DFT results

Within PBEsol, Si: silicon with 1 Cu and 1 Li added, in charge state +1, structure 55c2ae is found to have an energy from the start of -1.02 eV.

Within PBEsol, HfO2: monoclinic HfO2 with 1 Ti and 2 H added, and 1 Hf removed, structure a64f3f is found to have an energy from the start of -0.50 eV.

Within PBEsol, SiC: 4H-SiC with 3 C and 1 H added, and 1 Si removed, in charge state +1, structure a91a34 is found to have an energy from the start of -0.54 eV.